gaseous CF2ClBr, name: bromochlorodifluoromethane
functional: binary-encounter-Bethe (BEB) theory on Hartree-Fock orbitals with an ωB97M-V threshold
remark: not checked against measurements
total electron-impact ionization cross section at 100 eV: 9.45 Å²
total electron-impact ionization cross section at 200 eV: 7.85 Å²
total electron-impact ionization cross section at 500 eV: 4.80 Å²
total electron-impact ionization cross section at 1000 eV: 2.96 Å²

gaseous PF4, name: phosphorus tetrafluoride
functional: binary-encounter-Bethe (BEB) theory on Hartree-Fock orbitals with an ωB97M-V threshold
remark: not checked against measurements
total electron-impact ionization cross section at 100 eV: 5.90 Å²
total electron-impact ionization cross section at 200 eV: 5.58 Å²
total electron-impact ionization cross section at 500 eV: 3.77 Å²
total electron-impact ionization cross section at 1000 eV: 2.42 Å²

gaseous LaCl3(NHMe2), name: trichloro(dimethylamine)lanthanum
functional: binary-encounter-Bethe (BEB) theory on Hartree-Fock orbitals with an ωB97M-V threshold
remark: not checked against measurements; Hartree-Fock's electronic state may differ from DFT's
total electron-impact ionization cross section at 100 eV: 21.2 Å²
total electron-impact ionization cross section at 200 eV: 16.6 Å²
total electron-impact ionization cross section at 500 eV: 9.59 Å²
total electron-impact ionization cross section at 1000 eV: 5.77 Å²

gaseous CoFCl2, name: dichlorofluorocobalt
functional: binary-encounter-Bethe (BEB) theory on Hartree-Fock orbitals with an ωB97M-V threshold
remark: not checked against measurements; Hartree-Fock's electronic state may differ from DFT's
total electron-impact ionization cross section at 100 eV: 8.95 Å²
total electron-impact ionization cross section at 200 eV: 7.51 Å²
total electron-impact ionization cross section at 500 eV: 4.69 Å²
total electron-impact ionization cross section at 1000 eV: 2.93 Å²

gaseous GaBr3(SMe2), name: tribromo(dimethyl sulfide)gallium
functional: binary-encounter-Bethe (BEB) theory on Hartree-Fock orbitals with an ωB97M-V threshold
remark: not checked against measurements
total electron-impact ionization cross section at 100 eV: 21.8 Å²
total electron-impact ionization cross section at 200 eV: 16.8 Å²
total electron-impact ionization cross section at 500 eV: 9.75 Å²
total electron-impact ionization cross section at 1000 eV: 5.92 Å²

gaseous TeOF2, name: difluorooxotellurium
functional: binary-encounter-Bethe (BEB) theory on Hartree-Fock orbitals with an ωB97M-V threshold
remark: not checked against measurements
total electron-impact ionization cross section at 100 eV: 6.69 Å²
total electron-impact ionization cross section at 200 eV: 5.89 Å²
total electron-impact ionization cross section at 500 eV: 3.76 Å²
total electron-impact ionization cross section at 1000 eV: 2.36 Å²

gaseous Si(iPr)Cl3, name: trichloro(isopropyl)silane
functional: binary-encounter-Bethe (BEB) theory on Hartree-Fock orbitals with an ωB97M-V threshold
remark: not checked against measurements
total electron-impact ionization cross section at 100 eV: 18.5 Å²
total electron-impact ionization cross section at 200 eV: 14.5 Å²
total electron-impact ionization cross section at 500 eV: 8.38 Å²
total electron-impact ionization cross section at 1000 eV: 5.04 Å²

gaseous NiCl2, name: nickel dichloride
functional: binary-encounter-Bethe (BEB) theory on Hartree-Fock orbitals with an ωB97M-V threshold
remark: not checked against measurements; Hartree-Fock's electronic state may differ from DFT's
total electron-impact ionization cross section at 100 eV: 8.59 Å²
total electron-impact ionization cross section at 200 eV: 6.99 Å²
total electron-impact ionization cross section at 500 eV: 4.29 Å²
total electron-impact ionization cross section at 1000 eV: 2.68 Å²

gaseous C2H, name: ethynyl radical
functional: binary-encounter-Bethe (BEB) theory on Hartree-Fock orbitals with an ωB97M-V threshold
remark: not checked against measurements
total electron-impact ionization cross section at 100 eV: 3.80 Å²
total electron-impact ionization cross section at 200 eV: 3.01 Å²
total electron-impact ionization cross section at 500 eV: 1.76 Å²
total electron-impact ionization cross section at 1000 eV: 1.07 Å²

gaseous AlCl3(NMe3), name: trichloro(trimethylamine)aluminium
functional: binary-encounter-Bethe (BEB) theory on Hartree-Fock orbitals with an ωB97M-V threshold
remark: not checked against measurements
total electron-impact ionization cross section at 100 eV: 20.6 Å²
total electron-impact ionization cross section at 200 eV: 16.1 Å²
total electron-impact ionization cross section at 500 eV: 9.36 Å²
total electron-impact ionization cross section at 1000 eV: 5.64 Å²

gaseous NbEtF4, name: ethyltetrafluoroniobium
functional: binary-encounter-Bethe (BEB) theory on Hartree-Fock orbitals with an ωB97M-V threshold
remark: not checked against measurements; Hartree-Fock's electronic state may differ from DFT's
total electron-impact ionization cross section at 100 eV: 11.9 Å²
total electron-impact ionization cross section at 200 eV: 10.6 Å²
total electron-impact ionization cross section at 500 eV: 6.80 Å²
total electron-impact ionization cross section at 1000 eV: 4.29 Å²

gaseous n-C3F7, name: heptafluoropropyl radical
functional: binary-encounter-Bethe (BEB) theory on Hartree-Fock orbitals with an ωB97M-V threshold
remark: not checked against measurements
total electron-impact ionization cross section at 100 eV: 10.1 Å²
total electron-impact ionization cross section at 200 eV: 9.70 Å²
total electron-impact ionization cross section at 500 eV: 6.63 Å²
total electron-impact ionization cross section at 1000 eV: 4.28 Å²